At the r2SCAN+U level, LaYMo₂O₈ (space group I4̄) shows a magnetic moment per atom of 0.0 μB/atom.
According to DFT-r2SCAN, HfFe₄B₂ (space group P4₂/mnm) has a calculated bandgap of 0.0 eV.
According to DFT-r2SCAN, La2YRh (space group Pnma) has a nearest-neighbour bond length d(Y–Rh) of 2.84 Å and a nearest-neighbour bond length d(La–Rh) of 2.92 Å.
According to DFT-HSE06, RbCeZn₂Br₈ (space group R3̄) has a largest magnitude of the magnetisation integrated over one Ce-centred atomic sphere of 0.99 μB.
At the DFT-r2SCAN level, ordered Hf₀.₅Zr₀.₅O₂ (space group Cmmm) shows a density of states effective mass for electrons of 2.3 mₑ, an electron effective density of states (Nc) at room temperature of 8.7e+19 per cm³, a ΔE to next CB of 0.31 eV, a valence-band hole effective mass of 2.0 mₑ, a valence band DOS mass of 2.0 mₑ and an effective density of states in the valence band at room temperature of 7.1e+19 per cm³.
At the DFT-r2SCAN level, Sc₄RhAg₂In (space group R3̄m) shows an interband part of Im ε(ω) at a photon energy of 0.5 eV of 50, an interband part of Im ε(ω) at a photon energy of 0.75 eV of 46, an interband part of Im ε(ω) at a photon energy of 1 eV of 28, an interband part of Im ε(ω) at a photon energy of 1.25 eV of 18, an interband part of Im ε(ω) at a photon energy of 1.5 eV of 14 and an interband part of Im ε(ω) at a photon energy of 2 eV of 12.
According to DFT-r2SCAN, Hf₃Rh₄Si₄ (space group Immm) has a free-carrier plasma energy without interband screening of 3.51 eV, a smallest principal value of unscreened ħω_p of 2.48 eV, a lowest volume plasmon energy Ep of 19.89 eV, a solar-weighted absorptance of an optically thick sample of 48 %, a luminous transmittance of a 10 nm thick film of 23 % and a hyperbolic bandwidth of 0.00 eV.
According to DFT-r2SCAN, La₂Pt₂In (space group Cmmm) has a plasma energy ħω_p of 3.55 eV, a root-mean-square Fermi velocity of 4.49 ×10⁵ m/s, an interconnect figure of merit ρλ of 19.6 ×10⁻¹⁶ Ω m², a lowest free-carrier plasma energy of 3.12 eV, an ωp,max of 4.07 eV and a resistivity scaling figure of merit ρλ for the best axis of 16.1 ×10⁻¹⁶ Ω m².
At the DFT-r2SCAN level, WMnPt₂ (space group P4/mmm) shows a volume-specific absorption cross-section σ_abs/V of a small sphere in H₂O (400–700 nm) of 10 μm²/μm³ and a volume-specific absorption cross-section σ_abs/V of a small sphere in H₂O (700–1350 nm) of 3.6 μm²/μm³.
At the DFT-r2SCAN level, Na₂Cd(SO₄)₂·4H₂O (space group P2₁/c) shows a B0 of 36 GPa.
At the r2SCAN shifted to the HSE06 gap level, Al₂(SeO₃)₃ (aluminum selenite) (space group P6₃/m) shows a long-wavelength limit of the optical refractive index n∞ of 1.79, an ion-clamped dielectric constant of 3.20, a real refractive index (589 nm) of 1.81, a long-wavelength refractive-index anisotropy of 0.094, a birefringence at 589 nm of 0.097 and a reciprocal dispersive power of 44.
According to DFT-r2SCAN, La2Pt4CuSi3 (space group P-4m2) has a volume-specific absorption cross-section σ_abs/V of a small sphere in H₂O (400–700 nm) of 19 μm²/μm³ and a volume-specific absorption cross-section σ_abs/V of a small sphere in H₂O (700–1350 nm) of 7.0 μm²/μm³.
According to r2SCAN+rVV10 shifted to the HSE06 gap, Li₃BiO(OH)₄·2H₂O (space group P1̄) has a long-wavelength limit of the optical refractive index n∞ of 1.75, an ion-clamped dielectric constant of 3.05, a real refractive index (589 nm) of 1.78, a long-wavelength refractive-index anisotropy of 0.050, a birefringence at 589 nm of 0.056 and a reciprocal dispersive power of 38.
According to DFT-r2SCAN, Mg₂Co₃CrS₈ (space group R3̄m) has an effective hole mass parallel to the ab plane of 4.9 mₑ and a hole effective mass along [001] of 7.0 mₑ.
At the r2SCAN+rVV10 shifted to the HSE06 gap level, Hg₃SbI₃ (space group Pm) shows an index of refraction for b-polarized light (589 nm) of 2.77, a refractive index along the a axis at 589 nm of 3.15 and a refractive index along c* at a wavelength of 589 nm of 3.30.
At the r2SCAN+U level, pyrochlore Er₂V₂O₇ shows a mean Bader effective charge QB of Er of 2.23 e, a mean Bader effective charge QB of V of 2.26 e and a mean Bader effective charge QB of O of -1.28 e.
According to DFT-r2SCAN, Y₃Au₄Ga₄ (space group Immm) has a partial DOS of Y 4d states at EF per eV and Y atom of 0.60, a partial DOS of Au 5d states at EF per eV and Au atom of 0.081, a partial DOS of Ga 4s states at EF per eV and Ga atom of 0.053 and a partial DOS of Ga 4p states at EF per eV and Ga atom of 0.35.
At the DFT-r2SCAN level, WRu₄Ga₃ (space group R3̄m) shows a ρ × λ (worst axis) of 26.1 ×10⁻¹⁶ Ω m².
At the DFT-r2SCAN level, Pa2H2SeS (space group P-3m1) shows a Vzz(S) of 0.23 ×10²¹ V/m², an EFG asymmetry (S) of 0.00, a magnitude of the S quadrupole coupling constant of 0.381 MHz and a highest NQR transition frequency for S of 0.190 MHz.
According to r2SCAN+U, ZrTiMoO₆ (space group Pc) has a μ_Ti of 0.06 μB and a μ_Mo of 1.11 μB.
According to DFT-HSE06, Li₂PbO₃ (lithium metaplumbate) (space group C2/c) has a calculated minimum direct energy gap of 3.03 eV, a calculated SOC-corrected band gap of 3.00 eV and a calculated spin-orbit-corrected direct band-gap energy of 3.03 eV.
According to r2SCAN+rVV10, Cs₄GeSe₄ (space group P4₂/nmc) has a mean Bader effective charge QB of Cs of 0.78 e, a mean Bader effective charge QB of Ge of 1.01 e and a mean Bader effective charge QB of Se of -1.04 e.
At the DFT-r2SCAN level, RhGa₂Sn (space group Cmcm) shows an elastic constant C11 of 135 GPa, an elastic constant C12 of 99.1 GPa, an elastic constant C13 of 88.6 GPa, an elastic constant C22 of 258 GPa, an elastic constant C23 of 63.3 GPa and an elastic constant C33 of 147 GPa.
At the DFT-r2SCAN level, Ti₃Mn₃Ge₂Si (space group P6̄2m) shows a λ at the reflectance dip of 510 nm and a reflectance at the dip minimum of 44 %.
At the r2SCAN+U level, Rb₂Ni₂TeO₆ (space group C2/m) shows a magnetic moment per atom of 0.0 μB/atom.
According to DFT-r2SCAN, Nd₅Cu₅O₁₃ (space group P2/m) has an elastic constant C46 of 0.0 GPa.
At the r2SCAN+U level, CdCr2(P2O7)2 (space group P-1) shows an O 2p electron count per atom (filled states) of 5.0 and a centroid of the occupied O 2p PDOS (E_VBM = 0) of -3.98 eV.
According to DFT-r2SCAN, Ba₃Mg₂Zn₄ (space group C2/m) has a hyperbolic bandwidth of 0.00 eV and a mean ε2 over 800–2500 nm (interband only, no Drude term) of 38.
According to r2SCAN+rVV10, NpTe (space group Fm-3m) has an interband part of Im ε(ω) at a photon energy of 3 eV of 3.9 and an interband part of Im ε(ω) at a photon energy of 5 eV of 7.5.
At the DFT-r2SCAN level, SrHgBe2F8 (space group C2/m) shows a ΔE(VB1–VB2) of 0.25 eV.
According to DFT-r2SCAN, Mg₈AuAl₂ (space group Immm) has a heat of formation of -0.1 eV per atom.
At the DFT-r2SCAN level, Y₃Ni₄Si₄ (space group Immm) shows a ρ × λ (worst axis) of 27.2 ×10⁻¹⁶ Ω m².